Computed values

Formula, Symmetry, System, Functional, Result, expt.
scandium aluminate, "R32, #155", -, MACE-MPA-0 (machine-learned potential), second-order elastic constant C44 88.81 GPa; Voigt-Reuss-Hill Poisson ratio ν_VRH 0.281; longitudinal acoustic velocity (polycrystalline average) 9.113 km/s; shear sound speed (polycrystalline) 5.029 km/s; Debye temperature from elastic wave velocities 766.1 K, "ScAlO3 (perovskite, Pnma): longitudinal speed of sound 10.08 km/s (isotropic aggregate value), transverse speed of sound 5.72 km/s (isotropic aggregate)"
Co1 Fe1 Mn1, "P3m1, #156", -, MEAM (force field), second-order elastic constant C44 45.11 GPa; Voigt-Reuss-Hill Poisson ratio ν_VRH 0.356; longitudinal acoustic velocity (polycrystalline average) 5.567 km/s; shear sound speed (polycrystalline) 2.630 km/s; Debye temperature from elastic wave velocities 388.5 K, -
Ga2PN, P-4m2, -, MACE-MPA-0 (machine-learned potential), second-order elastic constant C44 43.42 GPa, -
Ba2Cu2CS, P-6m2, -, PET-MAD-S 1.6 (machine-learned potential), second-order elastic constant C44 28.67 GPa; Voigt-Reuss-Hill Poisson ratio ν_VRH 0.395, -
Li2AgAl, F-43m, on the lattice of Li2AgIn, rev-vdW-DF2, second-order elastic constant C44 34.35 GPa; Voigt-Reuss-Hill Poisson ratio ν_VRH 0.204; longitudinal acoustic velocity (polycrystalline average) 3.925 km/s; shear sound speed (polycrystalline) 2.392 km/s; Debye temperature from elastic wave velocities 301.0 K, -
Co12ZnAl3, P4/mmm, -, PET-OMat-S (machine-learned potential), second-order elastic constant C44 90.36 GPa; Voigt-Reuss-Hill Poisson ratio ν_VRH 0.374, -
Cu1 Sb1 Ti1, "P6_3/mmc, #194", -, SevenNet-l3i5 (machine-learned potential), second-order elastic constant C44 43.66 GPa; Voigt-Reuss-Hill Poisson ratio ν_VRH 0.392; longitudinal acoustic velocity (polycrystalline average) 4.780 km/s; shear sound speed (polycrystalline) 2.018 km/s; Debye temperature from elastic wave velocities 264.8 K, -
BeVN2, P63/mmc, -, MACE-MPA-0 (machine-learned potential), second-order elastic constant C44 70.22 GPa; Voigt-Reuss-Hill Poisson ratio ν_VRH 0.336; longitudinal acoustic velocity (polycrystalline average) 8.776 km/s; shear sound speed (polycrystalline) 4.366 km/s; Debye temperature from elastic wave velocities 742.6 K, -
Al3 Ga4 In1 Sb8, "R3m, #160", -, PET-MAD-S 1.6 (machine-learned potential), second-order elastic constant C44 22.76 GPa; Voigt-Reuss-Hill Poisson ratio ν_VRH 0.271; empirical Vickers hardness estimate 3.935 GPa; longitudinal acoustic velocity (polycrystalline average) 4.059 km/s; shear sound speed (polycrystalline) 2.276 km/s; Debye temperature from elastic wave velocities 243.0 K, -
Au3 Co2 Fe2, "I4mm, #107", -, PET-OMat-S (machine-learned potential), second-order elastic constant C44 55.88 GPa, -
Ba2HgFeS4, P4/mmm, -, SevenNet-l3i5 (machine-learned potential), second-order elastic constant C44 5.65 GPa, -
C1 N2 Nb3, "P-3m1, #164", -, PET-MAD-S 1.6 (machine-learned potential), second-order elastic constant C44 131.2 GPa, -
Br1 Cs3 I2, "P4/mmm, #123", -, MACE-MPA-0 (machine-learned potential), second-order elastic constant C44 3.32 GPa, -
Bi3 Se2 Te1, "P-3m1, #164", -, GFN1-xTB (tight binding), second-order elastic constant C44 31.29 GPa, -
copper, "Fm-3m, #225", -, r2SCAN, second-order elastic constant C44 92.08 GPa; Voigt-Reuss-Hill Poisson ratio ν_VRH 0.343; longitudinal acoustic velocity (polycrystalline average) 5.109 km/s; shear sound speed (polycrystalline) 2.497 km/s; Debye temperature from elastic wave velocities 370.4 K, "C44 75.7 GPa (fcc), Poisson's ratio 0.343 (rolled), longitudinal speed of sound 4760 m/s (fcc), transverse speed of sound 2.26 km/s (polycrystal, 293 K), Debye temperature 340 K (approximate value)"
MgSnN2, R3m, -, LDA, second-order elastic constant C44 51.82 GPa, -